Crystal; Space group; Method; Result
rhombohedral Ni2Sc3; R-3, rhombohedral; r²SCAN; "Sc 3d electron count per atom (filled states) 1.8; centre of gravity of the occupied Sc 3d states with respect to the Fermi energy -1.76 eV; Ni 3d electron count per atom (filled states) 8.9; centre of gravity of the occupied Ni 3d states with respect to the Fermi energy -2.19 eV"
TlSr2FeO5; Cmc21; r2SCAN+U; "Tl 6s electron count per atom (filled states) 0.9; occupied Tl 6s band centre relative to the VBM -5.27 eV; Tl 6p electron count per atom (filled states) 0.8; occupied Tl 6p band centre relative to the VBM -2.70 eV; Fe 3d electron count per atom (filled states) 5.7; occupied Fe 3d band centre relative to the VBM -4.95 eV"
monoclinic K3MoO7P; C2/m, monoclinic; r²SCAN; "K 3p electron count per atom (filled states) 6.0; occupied K 3p band centre relative to the VBM -11.48 eV; Mo 4d electron count per atom (filled states) 3.4; occupied Mo 4d band centre relative to the VBM -3.85 eV; P 3p electron count per atom (filled states) 1.1; occupied P 3p band centre relative to the VBM -4.66 eV"
trigonal Al2Cu3PdZr2; P3m1, trigonal; r²SCAN; "Zr 4d electron count per atom (filled states) 3.1; centre of gravity of the occupied Zr 4d states with respect to the Fermi energy -2.35 eV; Pd 4d electron count per atom (filled states) 9.2; centre of gravity of the occupied Pd 4d states with respect to the Fermi energy -4.03 eV; Cu 3d electron count per atom (filled states) 9.7; centre of gravity of the occupied Cu 3d states with respect to the Fermi energy -3.62 eV"
orthorhombic Pd8Ba2As; Amm2, orthorhombic; r²SCAN; "As 4p electron count per atom (filled states) 3.7; centre of gravity of the occupied As 4p states with respect to the Fermi energy -4.06 eV"
TbPtGe2; Immm; r²SCAN; "Ge 4p electron count per atom (filled states) 2.8; centre of gravity of the occupied Ge 4p states with respect to the Fermi energy -3.75 eV"
trigonal CrMn3Te4; P-3m1, trigonal; r²SCAN; "Mn 3d electron count per atom (filled states) 5.4; centre of gravity of the occupied Mn 3d states with respect to the Fermi energy -3.76 eV; Cr 3d electron count per atom (filled states) 4.9; centre of gravity of the occupied Cr 3d states with respect to the Fermi energy -2.17 eV; Te 5s electron count per atom (filled states) 1.8; centre of gravity of the occupied Te 5s states with respect to the Fermi energy -11.85 eV"
Mg2IrZn; Pmmn; r²SCAN; "Ir 5d electron count per atom (filled states) 8.7; centre of gravity of the occupied Ir 5d states with respect to the Fermi energy -2.39 eV; Zn 3d electron count per atom (filled states) 10; centre of gravity of the occupied Zn 3d states with respect to the Fermi energy -7.56 eV"
tetragonal Ga2AuPdLa; P4/nmm, tetragonal; r²SCAN; "Au 5d electron count per atom (filled states) 9.5; centre of gravity of the occupied Au 5d states with respect to the Fermi energy -5.35 eV; Ga 4s electron count per atom (filled states) 1.2; centre of gravity of the occupied Ga 4s states with respect to the Fermi energy -6.55 eV; Ga 4p electron count per atom (filled states) 2.2; centre of gravity of the occupied Ga 4p states with respect to the Fermi energy -2.90 eV"
tetragonal Sn4Cu2NbHf; P4mm, tetragonal; r²SCAN; "Sn 5s electron count per atom (filled states) 1.3; centre of gravity of the occupied Sn 5s states with respect to the Fermi energy -8.03 eV; Sn 5p electron count per atom (filled states) 2.8; centre of gravity of the occupied Sn 5p states with respect to the Fermi energy -3.57 eV"
monoclinic BiYBa2O6; C2/m, monoclinic; r²SCAN; "Ba 5p electron count per atom (filled states) 5.9; occupied Ba 5p band centre relative to the VBM -10.46 eV; Y 4d electron count per atom (filled states) 1.3; occupied Y 4d band centre relative to the VBM -2.05 eV; Bi 6s electron count per atom (filled states) 0.9; occupied Bi 6s band centre relative to the VBM -8.10 eV"
monoclinic WK2Br4Cl2; C2/m, monoclinic; r2SCAN+U+rVV10; "K 3p electron count per atom (filled states) 6.0; occupied K 3p band centre relative to the VBM -12.68 eV; W 5d electron count per atom (filled states) 4.3; Br 4p electron count per atom (filled states) 5.5; occupied Br 4p band centre relative to the VBM -2.02 eV; Cl 3p electron count per atom (filled states) 5.5"
TlIn2UI6; R3; r2SCAN+U; "U 6d electron count per atom (filled states) 1.8; U 5f electron count per atom (filled states) 3.2; occupied U 5f band centre relative to the VBM -0.18 eV; I 5p electron count per atom (filled states) 5.3; occupied I 5p band centre relative to the VBM -2.49 eV"
triclinic Ag2HP3O9; P-1, triclinic; r²SCAN; "Ag 4d electron count per atom (filled states) 9.9; occupied Ag 4d band centre relative to the VBM -1.20 eV; H 1s electron count per atom (filled states) 0.4; occupied H 1s band centre relative to the VBM -8.81 eV; P 3p electron count per atom (filled states) 1.1; occupied P 3p band centre relative to the VBM -6.80 eV"
monoclinic AlBa2SiP; P21/m, monoclinic; r2SCAN+rVV10; "Ba 5p electron count per atom (filled states) 6.0; occupied Ba 5p band centre relative to the VBM -13.30 eV; Al 3p electron count per atom (filled states) 2.2; Si 3p electron count per atom (filled states) 3.7; occupied Si 3p band centre relative to the VBM -1.23 eV; P 3p electron count per atom (filled states) 4.7"
MnZr4(PO4)6; R-3; r2SCAN+U; "O 2p electron count per atom (filled states) 5.0; occupied O 2p band centre relative to the VBM -2.78 eV"